With PBE0+SOC, we obtain for CsCuSe [Cmcm] ([100] axis strained uniaxially by +1.2%) a calculated VBM–CBM gap of 3.4 eV.